SnSTe in Pm (Pm order with 63% unlike pairs) was studied in MACE-MPA-0 (machine-learned potential) (remark: doubtful: it includes the strain energy of another functional's geometry), where its ΔH_f equals -0.22 eV/atom. VBSe in R-3m, rhombohedral was studied in r2SCAN+rVV10, where its ΔH_f equals -0.82 eV/atom. BeMnS2 in I-42d was studied in DFT-r2SCAN, where its ΔH_f equals -1.15 eV/atom. Sr2CaNbO6 in C2/m, monoclinic was studied in DFT-PBEsol, where its ΔH_f equals -2.81 eV/atom. Within DFT (LDA), Cd2Zn2Se3Te in P3m1 (remark: doubtful: it includes the strain energy of another functional's geometry) is found to have a ΔH_f of -0.41 eV/atom. LaCoBi2 in P4/nmm, tetragonal was studied in DFT-PBEsol, where its ΔH_f equals -0.47 eV/atom. MnMo3Ga4 in P4/mmm, tetragonal was studied in PET-OMat-S (machine-learned potential) (remark: not the ground state), where its ΔH_f equals 0.09 eV/atom. Si2H6Cl5SeTa in Cmc21, orthorhombic was studied in vdW-DF-cx (remark: doubtful: it includes the strain energy of another functional's geometry), where its ΔH_f equals -0.68 eV/atom. Within vdW-DF-cx, lithium hexafluoroniobate (LiNbF6) in R-3, rhombohedral (remark: doubtful: it relaxed to a cell whose proportions differ from the given one's by over 8%) is found to have a ΔH_f of -3.28 eV/atom. K2TaSBr5 in I4mm was studied in PET-OMAD-S (machine-learned potential), where its ΔH_f equals -1.38 eV/atom. Fe3CoNi12 in P4/mmm was studied in DFT-r2SCAN, where its ΔH_f equals -0.09 eV/atom. Within DFT-PBEsol, CuAu5 in C2/m is found to have a ΔH_f of -0.01 eV/atom. Au3Cu in Imm2, orthorhombic was studied in DFT-HSE06 (remark: doubtful: it includes the strain energy of another functional's geometry), where its ΔH_f equals 0.00 eV/atom. When Au3Cu (phase not stated) is measured, the formation enthalpy is -16.1 kJ/mol (298 K). Fe2GaC in P-6m2, hexagonal was studied in PET-OMat-S (machine-learned potential), where its ΔH_f equals -0.05 eV/atom. Fe4PdPtB4 in P4/m, tetragonal (FM ordering) was studied in DFT-HSE06 (remark: doubtful: it includes the strain energy of another functional's geometry), where its ΔH_f equals -0.06 eV/atom. Within DFT-PBEsol, Sn2SeO5 in P-421c, tetragonal is found to have a ΔH_f of -1.04 eV/atom.